Computed values

Calculations on hexagonal LiCaSb (P-62m, #189) with DFT-r2SCAN yield an averaged effective mass of the heavier carrier type (electron or hole) of 0.38 mₑ.
Calculations on T2-MgAl2C2 with DFT-r2SCAN yield an averaged effective mass of the heavier carrier type (electron or hole) of 0.64 mₑ.
Calculations on triclinic NbSeS2 (P-1, #2) with r2SCAN+rVV10 yield an averaged effective mass of the heavier carrier type (electron or hole) of 1.10 mₑ.
With r2SCAN+rVV10, we obtain for Sr2GaNbO6 (I4/mmm) an averaged effective mass of the heavier carrier type (electron or hole) of 2.07 mₑ and a ratio of the larger to the smaller of the average electron and hole effective masses of 1.43.
With r2SCAN+rVV10, we obtain for ZnGeSbP (Pna21) an averaged effective mass of the heavier carrier type (electron or hole) of 0.54 mₑ.
Calculations on CaHfS3 (Cmcm) with r2SCAN+rVV10 yield an averaged effective mass of the heavier carrier type (electron or hole) of 0.52 mₑ.
Calculations on Ba3PbS4 (Pm-3m) with r2SCAN+rVV10 yield an averaged effective mass of the heavier carrier type (electron or hole) of 0.31 mₑ.
Calculations on vacancy-ordered double perovskite Rb2HfBr6 (Fm-3m) with r2SCAN+rVV10 yield an averaged effective mass of the heavier carrier type (electron or hole) of 1.65 mₑ.
With r2SCAN+rVV10, we obtain for cubic double perovskite strontium aluminum niobate an averaged effective mass of the heavier carrier type (electron or hole) of 1.76 mₑ and a ratio of the larger to the smaller of the average electron and hole effective masses of 1.55.
With DFT-r2SCAN, we obtain for anti-Ruddlesden-Popper Sr4Sb2O (I4/mmm, #139) an averaged effective mass of the heavier carrier type (electron or hole) of 0.50 mₑ.
With DFT-r2SCAN, we obtain for cubic Na3SbS3 (sodium thioantimonite) (P213, #198) an averaged effective mass of the heavier carrier type (electron or hole) of 6.45 mₑ and a ratio of the larger to the smaller of the average electron and hole effective masses of 5.46.
With r2SCAN+rVV10, we obtain for orthorhombic SnGeSe2 (Pmc21, #26) an averaged effective mass of the heavier carrier type (electron or hole) of 0.53 mₑ.
With DFT-r2SCAN, we obtain for hexagonal CsTaS3 (P63mc, #186) an averaged effective mass of the heavier carrier type (electron or hole) of 1.79 mₑ.
With r2SCAN+rVV10, we obtain for hexagonal CsMgI3 (cesium magnesium iodide) (P63/mmc, #194) an averaged effective mass of the heavier carrier type (electron or hole) of 1.04 mₑ and a ratio of the larger to the smaller of the average electron and hole effective masses of 1.93.
Calculations on hexagonal CsCaI3 (cesium calcium iodide) (P63/mmc, #194) with r2SCAN+rVV10 yield an averaged effective mass of the heavier carrier type (electron or hole) of 1.17 mₑ and a ratio of the larger to the smaller of the average electron and hole effective masses of 1.47.
Calculations on CaTeO3 (Pnma) with DFT-r2SCAN yield an averaged effective mass of the heavier carrier type (electron or hole) of 1.52 mₑ and a ratio of the larger to the smaller of the average electron and hole effective masses of 1.06.
Calculations on tetragonal Cs2CdO2 (I4/mmm, #139) with r2SCAN+rVV10 yield an averaged effective mass of the heavier carrier type (electron or hole) of 1.99 mₑ and a ratio of the larger to the smaller of the average electron and hole effective masses of 2.63.
With r2SCAN+rVV10, we obtain for orthorhombic Sr5Sb2O2 (Pbam, #55) an averaged effective mass of the heavier carrier type (electron or hole) of 0.42 mₑ.
With r2SCAN+rVV10, we obtain for tetragonal ZnBe2I4Br2 (I-42d, #122) an averaged effective mass of the heavier carrier type (electron or hole) of 3.60 mₑ and a ratio of the larger to the smaller of the average electron and hole effective masses of 4.51.
Calculations on rhombohedral Rb2Ca(TeO3)2 (R-3m, #166) with DFT-r2SCAN yield an averaged effective mass of the heavier carrier type (electron or hole) of 5.49 mₑ and a ratio of the larger to the smaller of the average electron and hole effective masses of 2.67.
With r2SCAN+rVV10, we obtain for tetragonal InAl3Sb4 (I-42m, #121) an averaged effective mass of the heavier carrier type (electron or hole) of 0.38 mₑ.
With r2SCAN+rVV10, we obtain for trigonal CsGeIBr2 (P31, #144) an averaged effective mass of the heavier carrier type (electron or hole) of 0.30 mₑ.
Calculations on SrSc2O4 (Pnma) with DFT-r2SCAN yield an averaged effective mass of the heavier carrier type (electron or hole) of 2.41 mₑ and a ratio of the larger to the smaller of the average electron and hole effective masses of 2.66.
With r2SCAN+rVV10, we obtain for tetragonal Na2SrSbH (P4/mbm, #127) an averaged effective mass of the heavier carrier type (electron or hole) of 0.43 mₑ and a contrast in directionality between electrons and holes of 10.0.
Calculations on trigonal SrMg2Sb2 (P-3m1, #164) with r2SCAN+rVV10 yield an averaged effective mass of the heavier carrier type (electron or hole) of 0.49 mₑ.
Calculations on BaPb4S5 (I4/m) with r2SCAN+rVV10 yield an averaged effective mass of the heavier carrier type (electron or hole) of 0.48 mₑ.
Calculations on InP (indium phosphide) with r2SCAN+rVV10 yield an averaged effective mass of the heavier carrier type (electron or hole) of 0.47 mₑ.
Calculations on ZnTe (zinc telluride) with r2SCAN+rVV10 yield an averaged effective mass of the heavier carrier type (electron or hole) of 0.49 mₑ.
With DFT-r2SCAN, we obtain for defect pyrochlore thallium niobate an averaged effective mass of the heavier carrier type (electron or hole) of 1.07 mₑ.
Calculations on wurtzite AlSb (P63mc) with r2SCAN+rVV10 yield an averaged effective mass of the heavier carrier type (electron or hole) of 0.57 mₑ.
With DFT-r2SCAN, we obtain for TlSeH (Cmc21) an averaged effective mass of the heavier carrier type (electron or hole) of 0.88 mₑ.
With DFT-r2SCAN, we obtain for trigonal SrZn2P2 (P-3m1, #164) an averaged effective mass of the heavier carrier type (electron or hole) of 0.37 mₑ.